Q: What does SevenNet-0 (machine-learned potential) give for Sr4As [Pm-3m]?
A: The mean atomic volume is 48.2 Å³/atom.

Q: What does HSE06 hybrid DFT give for BaSrMo2O8 [Pm] (-1.6% biaxial strain in the (100) plane)?
A: The frequency of the lowest Γ-point optical mode (negative values denote imaginary frequencies) is 45.17 cm⁻¹.

Q: What does r²SCAN+rVV10 give for NaBaAgGeSe4 [I-4]?
A: The mean atomic volume is 27.2 Å³/atom.

Q: What does PET-MAD-S 1.6 (machine-learned potential) give for CsHBrI [Pm]?
A: The bulk modulus B is 8 GPa.

Q: What does DFT (PBEsol) give for HfNb2WN4 [Pmm2]?
A: The calculated bandgap energy is 0.00 eV.

Q: What does r2SCAN meta-GGA give for InAl3AsSb3 [R3m]?
A: The formation energy per atom is -0.30 eV atom⁻¹.

Q: What does r2SCAN meta-GGA give for SrLuPt2Ga2 [P-3m1]?
A: The resistivity ρ at 300 K is 23.2 μΩ-cm.

Task: estimate the rVV10 result for Ag2WTe4 [I-42m] (remark: without LO-TO splitting).
Answer: top zone-centre optical mode 215 cm⁻¹

Task: estimate the DFT (PBEsol) result for AuIn3Sb2Te2 [P-4m2].
Answer: mean atomic volume 33.7 Å³/atom

Task: estimate the evGW@r²SCAN result for Ba2H3Br [P-3m1] (+4.5% shear strain between [11-20] and [1-100]).
Answer: calculated bandgap energy 4.59 eV

Q: What does DFT-LDA give for LaZnSi [P63/mmc]?
A: The mean atomic volume is 21.4 Å³/atom.

Task: estimate the rVV10+SOC result for TiV2S4Se2 [P-3m1] (on the lattice of TiSn2S4Se2).
Answer: magnetization M 0.24 Bohr magnetons per atom

As measured, unstrained SrTiO3 (cubic perovskite, Pm-3m) has a band gap of 3.2 eV.
Task: estimate the RS-DDH result for tausonite (strontium titanium trioxide) (+3.38% shear strain between [110] and [001]).
Answer: calculated bandgap energy 3.37 eV

Q: What does v2-sregTM give for Li2ScTlS2Se2 [P1] (-0.75% uniaxial strain along [010])?
A: The calculated smallest valence-to-conduction band gap at the same k-point is 2.121 eV.

Q: What does DFT-LDA give for Fe3Zn [R-3m]?
A: The density of states within about 0.4 eV of the Fermi energy is 1.027 states/eV per atom, the spin polarization near EF is -8.70 % and the largest atomic spin magnetic moment is 2.284 μB.

Q: What does OFR2 give for Y2ScGaN [P4/mmm]?
A: The formation energy per atom is -1.15 eV atom⁻¹.